First-principles data

diffusion of the Co vacancy along the coincidence interface of Si-terminated CoSi2(111) with N-terminated wurtzite AlN(000-1), matched at 9:13 surface cells, rotated by 13.9°, AlN strained by 0.7% and 0.7% | r²SCAN (remark: this method missed its lab check; an idealized interface) | segregation energy relative to the same defect in bulk CoSi2 (negative = favourable): -1.27 eV
diffusion of the Co vacancy along the coincidence interface of Si-terminated CoSi2(111) with Ti(0001), heterointerface cell of 7:12 surface cells at 10.9°, Ti lattice strained to fit by -2.2% and -2.2% | r²SCAN (remark: this method missed its lab check; an idealized interface; may depend on the cell's width; metastable, as the host can rebuild around the defect; the host has moments that may be an artifact; not relaxed in its magnetic state; the interface was relaxed in a higher electronic state) | segregation energy relative to the same defect in bulk CoSi2 (negative = favourable): -0.33 eV
diffusion of the Co self-interstitial along the Σ9 (221)[1-10] symmetric tilt grain boundary in fluorite CoSi2 | r²SCAN (remark: not checked against measurements) | segregation energy relative to the same defect in bulk CoSi2 (negative = favourable): -0.01 eV